| compound | space group | functional | result |
|---|---|---|---|
| HfGa3 | I4/mmm | r2SCAN meta-GGA | V$_{zz}$(Hf) -0.63 ×10²¹ V/m²; Hf-site field-gradient asymmetry parameter 0.00; modulus of the hafnium nuclear quadrupole coupling e²Qq/h 51.6 MHz; highest NQR transition frequency for Hf 11.1 MHz |
| monoclinic NiMn$_2$Te$_4$ | C2/m | r2SCAN meta-GGA | V$_{zz}$(Ni) -1.68 ×10²¹ V/m²; Ni-site field-gradient asymmetry parameter 0.37; modulus of the nickel nuclear quadrupole coupling e²Qq/h 6.58 MHz; highest NQR transition frequency for Ni 3.36 MHz; V$_{zz}$(Mn) 0.34 ×10²¹ V/m²; Mn-site field-gradient asymmetry parameter 0.39 |
| trigonal Ba$_3$Cu$_2$Zn$_2$As$_4$ | P$\bar{3}$m1 | r²SCAN+rVV10 | V$_{zz}$(Cu) 11.5 ×10²¹ V/m²; Cu-site field-gradient asymmetry parameter 0.00; modulus of the copper nuclear quadrupole coupling e²Qq/h 61.2 MHz; highest NQR transition frequency for Cu 30.6 MHz; V$_{zz}$(Zn) 0.09 ×10²¹ V/m²; Zn-site field-gradient asymmetry parameter 0.00 |
| tetragonal Pd$_9$Al$_2$Te | P4/mmm | r2SCAN meta-GGA | V$_{zz}$(Al) -0.12 ×10²¹ V/m²; Al-site field-gradient asymmetry parameter 0.00; modulus of the aluminum nuclear quadrupole coupling e²Qq/h 0.439 MHz; highest NQR transition frequency for Al 0.132 MHz; V$_{zz}$(Te) 11.0 ×10²¹ V/m²; Te-site field-gradient asymmetry parameter 0.00 |
| monoclinic Ra(BF$_4$)$_2$ | C2/m | r2SCAN meta-GGA | V$_{zz}$(Ra) 20.7 ×10²¹ V/m²; Ra-site field-gradient asymmetry parameter 0.61; V$_{zz}$(B) 0.191 ×10²¹ V/m²; B-site field-gradient asymmetry parameter 0.93; modulus of the boron nuclear quadrupole coupling e²Qq/h 0.188 MHz; highest NQR transition frequency for B 0.106 MHz |
| monoclinic BaSO$_3$ | P2$_1$/m | r2SCAN meta-GGA | V$_{zz}$(Ba) -5.38 ×10²¹ V/m²; Ba-site field-gradient asymmetry parameter 0.25; modulus of the barium nuclear quadrupole coupling e²Qq/h 30.7 MHz; highest NQR transition frequency for Ba 15.5 MHz; V$_{zz}$(S) -20.0 ×10²¹ V/m²; S-site field-gradient asymmetry parameter 0.01 |
| triclinic C$_{18}$H$_{14}$O | P$\bar{1}$ | r²SCAN+rVV10 | V$_{zz}$(O) -16.7 ×10²¹ V/m²; O-site field-gradient asymmetry parameter 0.07; modulus of the oxygen nuclear quadrupole coupling e²Qq/h 10.3 MHz; highest NQR transition frequency for O 3.10 MHz |
| tetragonal MgMnCu$_4$In$_2$ | P4/mmm | r2SCAN meta-GGA | V$_{zz}$(Mg) -0.16 ×10²¹ V/m²; Mg-site field-gradient asymmetry parameter 0.00; modulus of the magnesium nuclear quadrupole coupling e²Qq/h 0.788 MHz; highest NQR transition frequency for Mg 0.236 MHz; V$_{zz}$(Mn) 0.39 ×10²¹ V/m²; Mn-site field-gradient asymmetry parameter 0.00 |